Calculated properties

Yb-Pd-Cu compound YbPdCu4 (space group F-43m)
functional: r2SCAN
zz component of the Yb electric-field-gradient tensor in its principal axis system: 0.00 ×10²¹ V/m²
zz component of the Pd electric-field-gradient tensor in its principal axis system: 0.00 ×10²¹ V/m²
zz component of the Cu electric-field-gradient tensor in its principal axis system: -3.45 ×10²¹ V/m²
electric field gradient asymmetry η at the copper nucleus: 0.00
Cu quadrupolar coupling magnitude: 18.3 MHz
max. NQR freq. (Cu): 9.17 MHz